First-principles data

With GGA-PBEsol, we obtain for Ti2NbAl8 [#8] (remark: doubtful: it includes the strain energy of another functional's geometry) a Nb3Al8–Ti3Al8 mixing energy (C2/m endmembers as reference) of -5.169 meV per atom.

With r2SCAN+rVV10, we obtain for TiNb2Al8 [C2/m] (remark: doubtful: it includes the strain energy of another functional's geometry) a Nb3Al8–Ti3Al8 mixing energy (C2/m endmembers as reference) of 5.733 meV per atom.